tetragonal In2 La4 O1 (I4/mmm) by r2SCAN meta-GGA => density 6.276 g/cm³, mean distance to the nearest neighbour 2.866 Å, lattice constant a 4.928 Å, lattice constant c 17.46 Å, mean distance from the In site to its 9 nearest neighbours 3.468 Å
monoclinic Cu1 Ni1 Y2 (P2₁/m) by r2SCAN meta-GGA => density 6.003 g/cm³, mean distance to the nearest neighbour 2.722 Å, lattice constant a 5.432 Å, lattice constant b 4.354 Å, lattice constant c 7.482 Å, β of the conventional cell 110.3 °